First-principles data

HSE06+rVV10 on r²SCAN+rVV10 geometries gives Pd adatom on a free-standing GaS monolayer containing a single top-layer S vacancy (remark: not checked against measurements) an Eb for penetration through the sheet, from the most stable site of 3.14 eV.